Calculated properties

[PBE] GaSc₂YN₄ [P2/m, No. 10]: theoretical band gap = 0.55 eV
[PBE] MoCuLi₂NaSe₄ [P4̄2m, No. 111] (remark: not the ground state): theoretical band gap = 0.00 eV
[HSE03] SrCd2As2 [P-3m1]: theoretical band gap = 0.67 eV
[PBE] ordered Sn₀.₅Ge₀.₅O₂ [Cmmm, No. 65], under +2.25% shear between [100] and [001] (remark: doubtful: the result may owe much to the strain of another method's geometry): theoretical band gap = 1.02 eV
[PBEsol] ordered Mg₀.₅Zn₀.₅S [P4̄m2, No. 115]: theoretical band gap = 2.55 eV
[PBE0@PBE] beta-silicon(IV) bromide, at 1.5 gigapascals: theoretical band gap = 6.14 eV
[LAK] GeScInSe4 [I-4m2]: theoretical band gap = 0.00 eV
[r2SCAN] titanium(III) nitride, keeping the TiC lattice: theoretical band gap = 0.00 eV; vs observed: unstrained TiN (rock-salt (B1), Fm-3m): band gap = 0 eV (a metal, no gap)